1. monoclinic zirconium(IV) oxide (P2_1/c), rhodium replacing zirconium (Rh_Zr), overall spin moment 1 μB when the defect charge is 0, 0 μB when it is -1: r2SCAN + one-dimensional multiphonon theory with HSE06 coupling (remark: the host also self-traps holes; other routes probably dominate; such values missed their lab check badly, and real capture can be far faster) hole capture cross section by direct multiphonon emission at 300 K for the defect in charge state -1 2.7e-16 cm²
2. InGaZnO4 in a low-density amorphous state at 5.24 g/cm³, O atom (bonded to 2 Ga and 1 Zn at 1.86 to 2.04 Å), sample 4, generated by quenching, no defect introduced: r²SCAN (remark: such values missed their lab check; a learned potential made the glass) electric quadrupole coupling constant C_Q of the O-17 nucleus 6.23 MHz, EFG asymmetry parameter η 0.31